Computed values

Compound	Symmetry	Functional	Magnetic moment per atom [μB/atom]
Ni2SbP	Pmma	r2SCAN+rVV10	0.00
Ti-Cr-Ga compound Ti11CrGa6	P-62m	r²SCAN	0.28
Ni-Pd compound Ni2Pd3	P4/nmm	PBEsol	0.49
barium manganese nickel arsenide BaMn3NiAs3	P4/nmm	r²SCAN	0.00
FeSi3P5	P1	r2SCAN+rVV10	0.00
Na2Ca4Ni3ScO12	C2	r²SCAN	0.05
silver palladium gallium oxide Ag3PdGaO4	P-3m1	r²SCAN	0.00
yttrium vanadium silicide YVSi	Pnma	r²SCAN	0.00